formula, case, functional, remark, result
amorphous SiO2 with 4.1×10¹⁴ OH/cm², "reaction O-[C10H23Si]* + HfCl4 → O-HfCl3* + [C10H23Si]Cl at a full inhibitor layer of (dimethylamino)dimethyl(octyl)silane (bound by SiMe2(nOct)(NMe2) + H* → SiC10H23* + C2H7N; 2.8 per nm²), surface cell area 1.45 nm², p = 10 Pa", transition-state theory on optB88-vdW//r²SCAN+rVV10, not checked against measurements; an unconfirmed saddle; one patch of a glass that a learned potential made; the slab has a lower form; with estimated vibrations, log10[k(250 °C)/s⁻¹] for the adsorbed precursor state reacting -10.6
clean copper (111) surface, "reaction AlMe2(OiPr) → C5H12AlO* + H* (by C-H scission; AlMe2(OiPr) = isopropoxodimethylaluminium) at a full inhibitor layer of acetylacetone (enol) (bound by Hacac → C5H7O2* + ½ H2; 2.7 per nm²), surface cell area 1.48 nm², p = 10 Pa", transition-state theory on r²SCAN+rVV10, "not checked against measurements; the inhibitors move aside, over an unknown barrier; with estimated vibrations", log10[k(250 °C)/s⁻¹] for the adsorbed precursor state reacting -5.7
bare Ru(0001), "reaction RuO4 → RuO4* (between the inhibitors) at a full inhibitor layer of 1-hexyne (bound by BuCCH → C6H9* + ½ H2; 6.3 per nm²), less one molecule per cell,, 1.57 nm² cell, gas at 10 Pa", transition-state theory on optB88-vdW//r²SCAN+rVV10, "not checked against measurements; from a constrained structure, not a true saddle; the adsorbed precursor is ionized, so this holds only at about one per cell; the top may be a constrained point on the way into the layer; with estimated vibrations", log10[k(250 °C)/s⁻¹] for the adsorbed precursor state reacting 9.2
bare TiN(100) surface, "reaction [C4H9S]* + TiBr4 → Br* + [C4H9S]TiBr3 at a full inhibitor layer of butanethiol (bound by BuSH → C4H9S* + ½ H2; 5.6 per nm²), less one molecule per cell,, surface cell area 1.78 nm², p = 10 Pa", transition-state theory on rev-vdW-DF2//r²SCAN+rVV10, "not checked against measurements; from a constrained structure, not a true saddle; the reference layer relaxed to a lower form; with estimated vibrations", log10[k(400 °C)/s⁻¹] for the adsorbed precursor state reacting -4.6
amorphous Ta2O5 with 4.7×10¹⁴ OH/cm², "reaction O-H* + SiMe3(NMe2) → O-SiMe3* + HNMe2 (SiMe3(NMe2) = (dimethylamino)trimethylsilane), surface cell area 1.27 nm², p = 10 Pa", transition-state theory on HSE06-D3(BJ)//r²SCAN+rVV10, r2SCAN+rVV10 missed its lab check on sticking probabilities; a lower path may exist; one patch of a glass that a learned potential made; the slab has a lower form, log10[k(250 °C)/s⁻¹] for the adsorbed precursor state reacting 6.6; log10 of the rate constant of the reverse reaction in s⁻¹ at 250 °C 1.1; log10 of the probability of reaction per gas-surface collision at 250 °C -1.1
amorphous HfO2 with 6.7 OH per nm², "reaction MoCl5 → MoCl4* + Cl* at a full inhibitor layer of acetylacetone (enol) (bound by Hacac + OH* → C5H7O2* + H2O; 3.3 per nm²), 1.19 nm² cell, gas at 10 Pa", transition-state theory on optB88-vdW//r²SCAN+rVV10, "not checked against measurements; an electron may have moved between the precursor and the surface; from a constrained structure, not a true saddle; one patch of a glass that a learned potential made; the adsorbed precursor is ionized, so this holds only at about one per cell; the top may be a constrained point on the way into the layer; the top of the way in, as none of the reaction's own was located; with estimated vibrations", log10[k(400 °C)/s⁻¹] for the adsorbed precursor state reacting -6.7
a-MoO3 surface (4.1 OH nm⁻²) representing the native oxide of molybdenum, "reaction O-H* + HfCl4 → O-HfCl3* + HCl at a full inhibitor layer of ethanol (bound by EtOH + OH* → C2H5O* + H2O; 3.4 per nm²), less one molecule per cell,, surface cell area 1.46 nm², p = 10 Pa", transition-state theory on rev-vdW-DF2//r²SCAN+rVV10, "not checked against measurements; from a constrained structure, not a true saddle; one patch of a glass that a learned potential made; the products lie above the transition state; with estimated vibrations", log10[k(250 °C)/s⁻¹] for the adsorbed precursor state reacting 4.6
hydroxylated w-ZnO(0001) with 5.6 bridging OH nm⁻², "reaction O-[C3H9Si]* + HfCl4 → O-HfCl3* + [C3H9Si]Cl at a full inhibitor layer of (dimethylamino)trimethylsilane (bound by SiMe3(NMe2) + H* → SiC3H9* + C2H7N; 2.8 per nm²), less one molecule per cell,, surface cell area 1.44 nm², p = 10 Pa", transition-state theory on optB88-vdW//r²SCAN+rVV10, not checked against measurements; an unconfirmed saddle; the polar slab has an unscreened field; with estimated vibrations, log10[k(250 °C)/s⁻¹] for the adsorbed precursor state reacting -10.4
H–Si(110) (every top-layer Si singly H-terminated), "reaction Si-H* + Ru(dmbd)(CO)3 → Si-Ru(CO)3(dmbd·H)* (Ru(dmbd)(CO)3 = tricarbonyl(2,3-dimethylbutadiene)ruthenium), surface cell area 1.25 nm², p = 10 Pa", transition-state theory on rev-vdW-DF2//r²SCAN+rVV10, this method missed its lab check on sticking probabilities; with estimated vibrations, log10[k(250 °C)/s⁻¹] for the adsorbed precursor state reacting -0.3
amorphous Al2O3 with 7.2×10¹⁴ OH/cm², "reaction O-[C3H9Si]* + InCp → O-In* + [C3H9Si]C5H5 (InCp = (cyclopentadienyl)indium) at a full inhibitor layer of (dimethylamino)trimethylsilane (bound by SiMe3(NMe2) + H* → SiC3H9* + C2H7N; 2.7 per nm²), less one molecule per cell,, surface cell area 1.11 nm², p = 10 Pa", transition-state theory on HSE06-D3(BJ)//r²SCAN+rVV10, not checked against measurements; one patch of a glass that a learned potential made; the slab has a lower form; with estimated vibrations, log10[k(250 °C)/s⁻¹] for the adsorbed precursor state reacting -10.8
uncovered cubic TaN(100) in a distorted form, "reaction RuCpEt(CO)2 → RuC9H10O2* (in which its C bonds to the surface's N; RuCpEt(CO)2 = dicarbonyl(cyclopentadienyl)(ethyl)ruthenium), surface cell area 1.54 nm², p = 10 Pa", transition-state theory on rev-vdW-DF2//r²SCAN+rVV10, this method missed its lab check on sticking probabilities; a structure isn't fully relaxed; its electronic state is in doubt; the ideal slab's distortion is peculiar to this cell; with estimated vibrations, log10[k(250 °C)/s⁻¹] for the adsorbed precursor state reacting 4.0
"amorphous Si2N2O with 1.7 NH2, 3.4 OH and 3.4 NH per nm²", "reaction N-H* + Mo(PhEt)2 → N-Mo(PhEt)(PhEt·H)* (Mo(PhEt)2 = bis(ethylbenzene)molybdenum), 1.18 nm² cell, gas at 10 Pa", transition-state theory on optB88-vdW//r²SCAN+rVV10, r2SCAN+rVV10 missed its lab check on sticking probabilities; a lower path may exist; crowded by its periodic images; its edge-sharing tetrahedra may be unusually reactive; one patch of a glass that a learned potential made; the slab has a lower form; with estimated vibrations, log10[k(250 °C)/s⁻¹] for the adsorbed precursor state reacting -7.5